{"formula": "In2Al4P5Sb", "sg": "P3m1, trigonal", "case": "neutral Al self-interstitial (Al_i), cell size N_atoms = 36", "xc": "r2SCAN", "remark": "doubtful: the moment doesn't fit the electron count, so bands are partly filled on this k-mesh", "net spin magnetic moment per cell [μ_B]": 0.556, "highest spin moment of any atom [μ_B]": 0.049}
{"formula": "zinc-blende GaP", "sg": "F-43m", "case": "Zr substituting for Ga, 1 in 16", "xc": "PBEsol", "remark": "doubtful: the moment doesn't fit the electron count, so bands are partly filled on this k-mesh", "net spin magnetic moment per cell [μ_B]": 0.852, "highest spin moment of any atom [μ_B]": 0.323}
{"formula": "ordered Sr0.5Ca0.5Y2S4", "sg": "R3m, rhombohedral", "case": "neutral Sr antisite on the Y site (SrY) (6-fold site), cell size N_atoms = 28", "xc": "r²SCAN+rVV10", "net spin magnetic moment per cell [μ_B]": 1, "highest spin moment of any atom [μ_B]": 0.155}
{"formula": "YSc4InN6", "sg": "Pm, monoclinic", "case": "neutral Sc vacancy (VSc) (site 4 of 4), cell size N_atoms = 24", "xc": "LAK", "remark": "doubtful: the moment doesn't fit the electron count, so bands are partly filled on this k-mesh", "net spin magnetic moment per cell [μ_B]": 2.839, "highest spin moment of any atom [μ_B]": 0.431}
{"formula": "K2CrOF5", "sg": "Cmcm", "case": "S substituting for F (site 2 of 3), 10% S", "xc": "optB86b-vdW+U", "net spin magnetic moment per cell [μ_B]": 3, "highest spin moment of any atom [μ_B]": 1.368}
{"formula": "SrBi2Al2O7", "sg": "R32, rhombohedral", "case": "Ge-for-Al substitution (GeAl), substituted fraction x = 1/8", "xc": "LDA", "remark": "doubtful", "net spin magnetic moment per cell [μ_B]": 0.411, "highest spin moment of any atom [μ_B]": 0.030}
{"formula": "ordered MoS0.5Se1.25Te0.25", "sg": "P3m1, trigonal", "case": "neutral Mo antisite on the Se site (MoSe) (site 3 of 5), cell size N_atoms = 36", "xc": "LDA", "remark": "doubtful: the moment doesn't fit the electron count, so bands are partly filled on this k-mesh", "net spin magnetic moment per cell [μ_B]": 1.503, "highest spin moment of any atom [μ_B]": 0.877}
{"formula": "Rb2NaAs", "sg": "P6_3/mmc, hexagonal", "case": "Ge-for-As substitution (GeAs), substituted fraction x = 1/8", "xc": "PBEsol", "remark": "doubtful: the moment doesn't fit the electron count, so bands are partly filled on this k-mesh", "net spin magnetic moment per cell [μ_B]": 1.25, "highest spin moment of any atom [μ_B]": 0.540}
{"formula": "ordered K0.5Na0.5SnCl3", "sg": "R3, rhombohedral", "case": "neutral Cl vacancy (VCl) (site 1 of 2), cell size N_atoms = 30", "xc": "TASK", "net spin magnetic moment per cell [μ_B]": 1, "highest spin moment of any atom [μ_B]": 0.400}
{"formula": "K2AgSb", "sg": "Cmcm, orthorhombic", "case": "Cd-for-Ag substitution (CdAg), substituted fraction x = 1/8", "xc": "PBEsol", "remark": "doubtful", "net spin magnetic moment per cell [μ_B]": 0.243, "highest spin moment of any atom [μ_B]": 0.015}
{"formula": "CrRh7", "sg": "Fm-3m", "case": "Mo substituting for Cr, 1 in 4", "xc": "BEEF-vdW", "remark": "doubtful", "net spin magnetic moment per cell [μ_B]": 6.33}
{"formula": "cubic BaSnO3", "sg": "Pm-3m", "case": "B substituting for Sn, 1 in 8", "xc": "PBEsol+D3(BJ)", "remark": "doubtful", "net spin magnetic moment per cell [μ_B]": 0.001, "highest spin moment of any atom [μ_B]": 0.000}